Task: estimate the r²SCAN result for Sr3Pt2 [R-3].
Answer: formation enthalpy -0.81 eV per atom

Q: What does r²SCAN+rVV10 give for Ag₃BiSe₄ [#2]?
A: The formation enthalpy is -0.10 eV per atom.

Task: estimate the B3LYP result for In₇Ga₂₄AlO₄₈ [#8].
Answer: formation enthalpy -1.89 eV per atom

Q: What does r²SCAN give for Na2Ba6Ni [Fm-3m]?
A: The formation enthalpy is 0.00 eV per atom.